DFT results

| Formula | System | Theory | Remark | Equilibrium charge state for EF = E_VBM of a-In2O3 [e] | Most stable charge state when EF lies at the CBM of a-In2O3 [e] |
|---|---|---|---|---|---|
| missing O atom with H added, near the boundary of amorphous HfO2 on amorphous In2O3 | 0.6 Å from interface 1 on the amorphous In2O3 side | TASK | one site in one model; shallow levels aren't counted; the passivant doesn't stay bonded at the defect; includes a wider rearrangement of the stack | 3 | 1 |